When an O atom (bonded to C, and to Zn of the surface) of intact adsorbed W(CO)6 on clean amorphous InGaZnO4 surface (at a coverage of 0.86/nm²) is calculated with PBEsol ΔSCF on r²SCAN+rVV10 geometries (remark: its lab check passed, but had no case like this; one small patch, and a learned potential made the glass; a bond of the surface opens), the O 1s core ionization energy (relative to the vacuum level of the surface with no adsorbate, calibrated using one experimental peak) is 537.68 eV and the O 1s BE shift from the substrate signal is 1.59 eV.

When interstitial O2 in amorphous In-Ga-O (In:Ga = 1:1) (at a site beside a void where it rests at charge 0 as a triplet O2 molecule, with O bonded to In at 2.43 Å, and O bonded to In at 2.42 Å) is calculated with HISS (remark: a learned potential made the glass; not checked against measurements, and a related check on crystals missed; one site in one model), the (2−/0) defect level below the bottom of the conduction band is 1.00 eV, the (−/0) defect level below the bottom of the conduction band is 1.45 eV and the (2−/−) defect level below the bottom of the conduction band is 0.55 eV.

When the reaction Ru(tmm)(CO)3 → Ru(tmm)(CO)2* + CO* (Ru(tmm)(CO)3 = tricarbonyl(trimethylenemethane)ruthenium) at a full inhibitor layer of benzotriazole (bound by benzotriazole → C6H5N3*; 1.9 per nm²) on bare Ru(0001) (1.57 nm² cell) is calculated with r²SCAN+rVV10 (remark: not checked against measurements; from a constrained structure, not a true saddle; the inhibitors move aside, over an unknown barrier), the ΔE_TS (vs. separated reactants) is -2.14 eV and the shift of the transition-state energy by the inhibitor, inhibited less uninhibited surface, each at its best site is 1.80 eV.

We ran r²SCAN+rVV10//rev-vdW-DF2 on SiC(CH3)(NCH3)2 adsorbed on Co(0001) (remark: the same calculation in rev-vdW-DF2 missed its lab check; some starts fell apart, so it may be short-lived) and found that its formation energy ΔE_f with respect to gaseous CH4, NH3, SiH4 and H2 is 4.14 eV.

We ran transition-state theory on optB88-vdW//r²SCAN+rVV10 on methoxo(methyl)bis(methylcyclopentadienyl)hafnium adsorbed on a full inhibitor layer of ethanol (bound by EtOH → C2H5O* + ½ H2; 6.7 per nm²) on bare W(110) surface (1.48 nm² of surface per supercell) (remark: not checked against measurements; with estimated vibrations) and found that its Arrhenius parameter E_a of molecular desorption at 250 °C is 0.84 eV, its log10 of the molecular desorption rate constant in s⁻¹ at 150 °C is 8.7, its log10 of the molecular desorption rate constant in s⁻¹ at 250 °C is 10.7 and its log10 of the molecular desorption rate constant in s⁻¹ at 350 °C is 12.0.

We ran DFT-r2SCAN on a vanadium interstitial in zincblende SiGe in F-43m (ordered alloy, ground-state structure in each charge state) (remark: the spin is unsure; not checked against measurements) and found that its (0/+) defect level above the top of the valence band is 0.56 eV, its pressure dependence of the (+1/0) level above E_V, d(E_T − E_V)/dP is -33 meV/GPa and its pressure coefficient of E_C − ε(+1/0) is 16 meV/GPa.

When hexagonal Si3N4 in P63/m (β-Si3N4-type lattice, equal triaxial tensile stresses) is calculated with DFT-r2SCAN, the effective elastic constant of the slowest sound wave at a mean linear strain of 12% is 85.8 GPa.

When an O atom (bonded to C; one of 2 alike) of intact adsorbed CoCp(CO)2 on bare Cu(111) (coverage 1.14 per nm²) is calculated with RPBE ΔSCF on r²SCAN+rVV10 geometries (remark: not checked against measurements), the core-level O 1s binding-energy shift (relative to O bonded to C in gaseous CoCp(CO)2, after adding the adsorbate-free surface's work function) is -2.59 eV.

When gaseous AlBrI2 (name: bromodiiodoaluminium) is calculated with ωB97X-D3(BJ), the charge on the Al atom from Hirshfeld population analysis (HPA) is 0.38 e, the charge on the Br atom from Hirshfeld population analysis (HPA) is -0.16 e and the Hirshfeld partial charge on each iodine atom is -0.11 e.

We ran rev-vdW-DF2 on r²SCAN+rVV10 geometries on one Zn atom on free-standing monolayer 1H-WS2 with one S vacancy in the upper face (remark: the same calculation in r2SCAN+rVV10 missed its lab check) and found that its E_b at the lowest-energy site, relative to the free atom (positive = bound) is 0.05 eV, its relative energy of the permeation transition state (reference: isolated atom) is 5.58 eV, its energy at the global minimum site vs. adatom on the pristine sheet is 0.10 eV and its energy difference between the penetration transition state and an adatom on the pristine sheet, positive if the transition state is higher is 5.72 eV.

When an isolated neutral Tl–Tl atom pair (lowest-lying state found, unrestricted orbitals) is calculated with scalar-relativistic r²SCAN, the net number of unpaired electrons at 1.1 Å is 0.00, the net number of unpaired electrons at 1.2 Å is 0.00, the net number of unpaired electrons at 1.3 Å is 2, the net number of unpaired electrons at 1.4 Å is 2, the net number of unpaired electrons at 1.5 Å is 2 and the net number of unpaired electrons at 1.6 Å is 2.

When the band of the rock of CH3 bonded to Si (the highest in wavenumber of 3 such; 3 modes per cell) at the reacting site after the step O-H* + SiMe3Cl → O-SiMe3* + HCl on SiO2 (amorphous, surface OH: 4.1 nm⁻²) (computational cell 1.5 nm² in area) is calculated with r²SCAN+rVV10 (remark: such values missed their lab check in r2SCAN+rVV10; one small patch, and a learned potential made the glass; the product may have lower forms), the intensity-weighted average harmonic wavenumber is 853 cm-1 and the harmonic band position after H → D exchange is 753 cm-1.